Fr2RbBiH2F4 in I4/mmm by PBEsol (remark: doubtful: the cell and its end members may not have kept one structure) => mixing enthalpy with respect to Fm-3m Fr2RbBiF6 and Fm-3m Fr2RbBiH6 31.45 meV per atom